CaWSe2O2 (space group I41) by DFT-r2SCAN → E_f -1.64 eV/atom
MgTi4AlC2 (space group P-6m2) by DFT-r2SCAN → E_f -0.70 eV/atom
BaScAgSe3 (space group Cmcm) by r2SCAN+D3(BJ) → E_f -1.68 eV/atom
LaPdSi (space group P-6m2) by r2SCAN-L → E_f -0.91 eV/atom